Calculated properties

NbTaLi2S6 (R3, No. 146) / PBE (remark: doubtful: the cell is unstable against strain in DFT) / elastic modulus C11 81.85 GPa / elastic modulus C12 33.60 GPa / elastic modulus C13 30.04 GPa / elastic modulus C33 84.26 GPa / elastic modulus C44 -7.05 GPa
SnV4Pb5O15 (Cm, No. 8) / r2SCAN / largest atomic spin magnetic moment 1.010 μB
GaB2N2P (P3m1, No. 156), under 12 GPa / PBEsol / harmonic mean of the directional hole effective masses 0.369 m0
In4P3Sb (Amm2, No. 38) / PET-MAD-S 1.6+D3(BJ) (machine-learned potential) / ΔHf -0.27 eV per atom
MnMg4O5 (R-3m, No. 166) / MACE-MPA-0 (machine-learned potential) / frequency of the lowest Γ-point optical mode (negative values denote imaginary frequencies) 106.9 cm-1
4H-lead(II) iodide / rev-vdW-DF2 / lattice constant a 4.567 angstrom / unit cell dimension c 14.11 angstrom / crystallographic density Dx 6.007 g cm⁻³ / nearest-neighbor distance averaged over all atoms 3.250 angstrom; vs observed: a = 4.56, c = 13.96 Å (4H); PbI2 (P-3m1): density = 6.2 g/cm³ (300 K)
TaWSSe3 (P3m1), -4.5% uniaxial strain along [11-20] / PBE+D3(BJ) / atomic volume 19.4 Å^3/atom
Au4NBr (P-43m, No. 215) / revPBE / atomic volume 24.8 Å^3/atom
Al3GaSb4 (P-43m), at 3 GPa / LDA (VWN) / calculated smallest valence-to-conduction band gap at the same k-point 0.630 eV
LiH2N (P42/ncm, No. 138) / HSE06@PBE / calculated band gap 4.88 eV
Li2I3 (R-3c, No. 167) / PBEsol / atomic volume 28.5 Å^3/atom
antimony sulfide iodide (Pnma, No. 62), +2% (001) biaxial strain / HSE06@PBE / calculated smallest valence-to-conduction band gap at the same k-point 2.319 eV; vs observed: unstrained SbSI (paraelectric, Pnma): smallest direct gap = 1.88 eV (along c, 298 K, E parallel to c, absorption edge)